We ran PET-OMAD-S (machine-learned potential) on a neutral Zn interstitial in Ti3Ir2Zn3 in P-62m (24-atom cell, from the pure elements) and found that its defect formation energy is -0.17 eV.

We ran r2SCAN+D3(BJ)-ATM on a neutral missing Pt atom (site 2 of 4) in tetragonal Ti2Pt9Zn in P4/mmm (relative to the pure elements, supercell of 24 atoms) and found that its defect formation energy is 2.08 eV.

When a neutral Ga vacancy in In3Ga2As3Sb2 in I-4m2 (30-atom cell, from the pure elements) is calculated with PET-OMat-S (machine-learned potential), the defect formation energy is 2.25 eV.

When neutral N in an interstitial position in monoclinic Au2AgTe4 in C2/c (relative to the pure elements, supercell of 28 atoms) is calculated with optPBE-vdW (remark: doubtful: it includes the strain energy of another functional's geometry), the defect formation energy is 2.19 eV.

When a neutral missing Zr atom (12-fold site) in monoclinic Zr3Ni2Si4 in C2/m (relative to the pure elements, supercell of 27 atoms) is calculated with r2SCAN, the defect formation energy is 4.14 eV.

We ran PBEsol on a neutral missing Pd atom in monoclinic Y3RhPd2InSn2 in Cm (relative to the pure elements, supercell of 27 atoms) and found that its defect formation energy is 2.19 eV.

We ran PBEsol on a neutral In antisite on the Cu site in tetragonal CuIn2 in I41/acd (supercell of 24 atoms, under copper-rich conditions) and found that its defect formation energy is 0.95 eV.

When a neutral missing Ru atom in tetragonal Hf2RuGe2 in P4/mbm (relative to the pure elements, supercell of 30 atoms) is calculated with rev-vdW-DF2 (remark: doubtful: it includes the strain energy of another functional's geometry), the defect formation energy is 1.96 eV.